crystal	space group	system	functional	remark	result
La-doped monoclinic HfO$_2$ (P21/c) with La on 12.5% of cation sites and charge-compensating vacancies on 3.12% of O sites	-	no applied stress, one SQS realization with cell contents Hf$_{28}$La$_4$O$_{62}$	DFT-HSE06	not checked against measurements	average ion-clamped dielectric constant ε$_∞$ 4.20
aluminum nitride	-	$\mathrm{O_{i}}$ defect, charge -2, atom: O with 3 Al at 1.79 Å, part of the defect	DFT-r2SCAN	-	O Bader charge q (ground state) -1.71 e
dissociation of Si(CH$_3$)(OC(CF$_3$)(CHC(CF$_3$)(O)))* into SiOC(CF$_3$)(CHC(CF$_3$)(O))* and CH$_3$* on the Cu(111) surface	-	-	optB88-vdW//rev-vdW-DF2	not checked against measurements	surface reaction energy ΔE, each adsorbate in its own cell 1.32 eV
clean (110) surface of RuAl	-	surface Ru atom (bonded to 6 Al and 4 Ru, and to W and Cl of the adsorbate; 0.2 Å above the adsorbate-free surface's top heavy atom; one of 2 alike) beside reacted WCl6 (split into Cl4W (on Al and Ru) and 2 × Cl (on Al and Ru)), adsorbed at a surface density of 1.00 × 10¹⁴ per cm²	RPBE ΔSCF on r2SCAN+rVV10 geometries	its lab check passed, but had no case like this; its calibration, in a metal, may not carry over; other products may be lower	binding energy of the Ru 3d5/2 photoemission line (zero at the Fermi level, calibrated using one measured line) 279.49 eV
reaction Mo(EtCp)* + O* → Mo(cyclo[C(CH2CH2)CHCHCHCH])* + OH* on Mo(110)	-	-	rev-vdW-DF2	this method missed its lab check	E$_{TS}$ − E$_{IS}$, with the reactants adsorbed separately as the initial state 1.90 eV
amorphous ternary oxide containing gallium and zinc in a mole ratio of 5 to 1	-	Ga atom (with a share of the trapped electrons; neighbours O at 1.89, 1.90, 1.95 and 2.10 Å; nearest metal Ga at 2.38 Å; 1.45 Å from the defect) at an O vacancy holding one H (charge -1; as H on metal; the missing O was bonded to 2 Ga and 2 Zn; nearest metals Ga at 1.4 Å, Ga at 1.7 Å, Ga at 2.1 Å, Ga at 3.0 Å and Ga at 3.6 Å)	r2SCAN ΔSCF	not checked against measurements; a learned potential made the glass; metals trap two of the electrons, and in HSE06 such forms are almost never as stable as charge +1; without the cell's charged background, about 0.2 eV higher per unit of positive charge	Ga 2p chemical shift in binding energy, referenced to the average of all Ga sites in the defect-free film -0.84 eV
monoclinic HfO2	P21/c	interstitial F next to interstitial H, charge +1, spin 1/2, about C1 symmetry, nucleus: Hf with 7 O at 2.07 to 2.20 Å, 2.17 Å from the atom with the most spin	DFT-HSE06	the isotropic part lacks core polarization	¹⁷⁷Hf principal hyperfine coupling constant (smallest in magnitude) -17.3 MHz; intermediate-magnitude principal value of the ¹⁷⁷Hf hyperfine tensor -18.4 MHz; ¹⁷⁷Hf principal hyperfine coupling constant (largest in magnitude) -20.2 MHz
aqueous cleavage of the Si-O bond of Si(OH)3-OAl(OH)3⁻ (a cluster model of a silicate of Al) by water (helped by H3PO4)	-	with 3 extra explicit water molecules and 1 M etchant, via an associative route	LC-ωPBE-D3(BJ)/SMD//B3LYP-D4	this method missed its lab check; the change with temperature is unreliable; the metal has fewer neighbors than in many solids, so may react far more easily than its film; the metal may hold too few waters; forms with a further bridge, which can be much lower, were left out	log10 of the per-bond transition state theory rate in s⁻¹ at 80 °C in 1 M etchant 0.6; log10 of the per-bond transition state theory rate in s⁻¹ at 160 °C in 1 M etchant 0.7
OH- and H-passivated Si(100)-2×1 (one of each per dimer, OH lining one side of the row and H the other)	-	O atom (in C5H2F6O2; bonded to H and C; accepting an H bond from O, donating an H bond to O) of reacted hexafluoroacetylacetone (enol) (inserted into a surface Si-Si bond), adsorbed at a surface density of 0.85 × 10¹⁴ per cm²	r2SCAN on r2SCAN+rVV10 geometries	other products may be lower	ground-state q$_{Bader}$(O) -1.19 e; atoms-in-molecules (AIM) charge on O with the core vacancy present and its charge counted -0.74 e; screening electrons gained by the adsorbate with the core hole (Bader count, which overstates charge transfer) 0.19
gaseous TiCp(NH2)	-	name: amido(cyclopentadienyl)titanium	B2GP-PLYP-D3(BJ)//ωB97X-D3(BJ)	not checked against measurements	IP_vert 6.05 eV; adiabatic ionization potential 5.98 eV
MoO(NH$_2$)Cl$_3$* → MoOCl$_3$* + NH$_2$* on the Mo/N-terminated β-Mo$_2$N(001) surface	-	-	rev-vdW-DF2	this method missed its lab check	forward activation barrier from the adsorbed reactant 0.87 eV
the reaction CH2CHCH2* → CH2CHCH* + H* on Si-terminated CoSi2(111)	-	-	optB88-vdW//rev-vdW-DF2	not checked against measurements	surface reaction energy ΔE, each adsorbate in its own cell -0.05 eV